We ran MACE-MPA-0 (machine-learned potential) on LuNbO4 (space group P21) and found that its compression modulus is 179 GPa.
When a neutral P antisite on the As site (PAs) (site 1 of 2) in monoclinic In3Ga2P3As2 (space group Cm) (30-atom cell, from the pure elements) is calculated with r2SCAN+SOC (remark: doubtful: it includes the strain energy of another functional's geometry), the E_form is 0.0 eV.